Formula & Space group & Case & Functional & Remark & Result \\
\hline
Ag3Te2 & P-42_1m & - & HSE03 & - & mean density of states in a window of roughly ±0.2 eV centred on EF 0.661 states/eV per atom \\
NiCu8(0 0 1) slab & I4/mmm & 3.6 Å film & r2SCAN & - & mean density of states in a window of roughly ±0.2 eV centred on EF 0.457 states/eV per atom \\
SrAuBi2 & - & slab cut parallel to the (100) plane, about 7 Å thick (on the ordered crystal's own axes), with Ba for the outermost Sr & BEEF-vdW & doubtful & mean density of states in a window of roughly ±0.2 eV centred on EF 0.612 states/eV per atom \\
Cu5Zn2Al & - & (100) film, about 7 Å thick ({110} on the underlying tetragonal axes) & HSE06 & doubtful & mean density of states in a window of roughly ±0.2 eV centred on EF 0.312 states/eV per atom \\
Zr2CoGa(0 1 0) slab & P2_1/m & 7.5 Å film & PBEsol & - & mean density of states in a window of roughly ±0.2 eV centred on EF 1.005 states/eV per atom \\
Ca4PtAu(1 0 1) slab & P4/mmm & 4.0 Å film & r2SCAN & - & mean density of states in a window of roughly ±0.2 eV centred on EF 0.679 states/eV per atom \\
SrRh2SiGe(1 1 0) slab & P4/nmm & 8.5 Å film & r2SCAN & - & mean density of states in a window of roughly ±0.2 eV centred on EF 0.465 states/eV per atom \\
RhGa4 & P-42_1c & - & optB88-vdW & - & mean density of states in a window of roughly ±0.2 eV centred on EF 0.286 states/eV per atom \\
beta-plutonium(III) oxide & - & - & HSE06 & doubtful & mean density of states in a window of roughly ±0.2 eV centred on EF 0.369 states/eV per atom; spin polarization P close to the Fermi level 100 % \\
AgZnGaSe3 & Cm & - & PBEsol+D3(BJ) & - & mean density of states in a window of roughly ±0.2 eV centred on EF 0.038 states/eV per atom \\
Rh2Cu2Zn3(0001) slab & R-3m & 6.0 Å film & HSE06 & - & mean density of states in a window of roughly ±0.2 eV centred on EF 0.545 states/eV per atom \\
NbFe2In(1 1 0) slab & Fm-3m & 8.6 Å film & MS-PBEl & - & mean density of states in a window of roughly ±0.2 eV centred on EF 0.929 states/eV per atom; spin polarization P close to the Fermi level -24.63 %; largest single-site spin moment (m_max) 2.317 μ_B \\
Ag3Cu & P4/nmm & - & HSE06 & - & mean density of states in a window of roughly ±0.2 eV centred on EF 0.227 states/eV per atom \\
B31 rhodium germanide & - & - & optB88-vdW & - & mean density of states in a window of roughly ±0.2 eV centred on EF 0.444 states/eV per atom \\
MoReSe4 & Cm & - & rev-vdW-DF2 & - & mean density of states in a window of roughly ±0.2 eV centred on EF 0.438 states/eV per atom \\
SrNi2Ge2(1 0 1) slab & I4/mmm & 3.8 Å film & r2SCAN & doubtful & mean density of states in a window of roughly ±0.2 eV centred on EF 0.357 states/eV per atom \\
Nb2Ru3In & P4/mmm & - & r2SCAN & - & mean density of states in a window of roughly ±0.2 eV centred on EF 0.826 states/eV per atom \\
La2Cu2O5 & C2/m & - & PBEsol & - & mean density of states in a window of roughly ±0.2 eV centred on EF 0.270 states/eV per atom \\
magnesium germanide (Mg2Ge) & P-62m & (10-10) face, 12.3 Å film & PBEsol & - & mean density of states in a window of roughly ±0.2 eV centred on EF 0.278 states/eV per atom \\
V4MoMn5(1 1 0) slab & P4/mmm & 4.0 Å film & r²SCAN+rVV10 & doubtful & mean density of states in a window of roughly ±0.2 eV centred on EF 1.089 states/eV per atom \\
Y6BSe3S2(0 1 0) slab & C2/m & 17.6 Å film & HISS & - & mean density of states in a window of roughly ±0.2 eV centred on EF 0.333 states/eV per atom \\
Hf6Zr2N(1 1 1) slab & Fm-3m & 20.6 Å film & vdW-DF3-opt2 & - & mean density of states in a window of roughly ±0.2 eV centred on EF 1.163 states/eV per atom \\
Fe5Co4Ge(1 0 0) slab & C2/m & 11.5 Å film & PBEsol & - & mean density of states in a window of roughly ±0.2 eV centred on EF 0.741 states/eV per atom; spin polarization P close to the Fermi level -38.30 %; largest single-site spin moment (m_max) 2.911 μ_B \\
ScPtCu(1 0 0) slab & I4mm & 8.4 Å film & r2SCAN & - & mean density of states in a window of roughly ±0.2 eV centred on EF 0.420 states/eV per atom \\
PtPd5Ag4(1 1 0) slab & P4/mmm & 7.9 Å film & OFR2 & - & mean density of states in a window of roughly ±0.2 eV centred on EF 0.807 states/eV per atom \\
TiTa2NbC4 & I-4m2 & - & HSE06 & - & mean density of states in a window of roughly ±0.2 eV centred on EF 0.273 states/eV per atom \\
AuCu3-type YPd3(1 1 1) slab & - & 7.0 Å film & r²SCAN+SOC & - & mean density of states in a window of roughly ±0.2 eV centred on EF 0.375 states/eV per atom \\
Y3PSb2(1 0 0) slab & I4/mmm & 10.5 Å film & r2SCAN & doubtful & mean density of states in a window of roughly ±0.2 eV centred on EF 0.274 states/eV per atom \\
HfPd2Au6(1 0 0) slab & C2/m & 11.7 Å film & HSE06 & - & mean density of states in a window of roughly ±0.2 eV centred on EF 0.366 states/eV per atom \\
Sr2Pt2Pd2P3(1 0 0) slab & I-4m2 & 6.3 Å film & r²SCAN+D3(BJ)-ATM & - & mean density of states in a window of roughly ±0.2 eV centred on EF 0.493 states/eV per atom \\
SrAu2AgAl2 & P-3m1 & - & HSE12s & - & mean density of states in a window of roughly ±0.2 eV centred on EF 0.268 states/eV per atom \\
tellurium (Te) & Pm-3m & (1 1 0) face, 8.9 Å film & HSE06 & - & mean density of states in a window of roughly ±0.2 eV centred on EF 0.741 states/eV per atom \\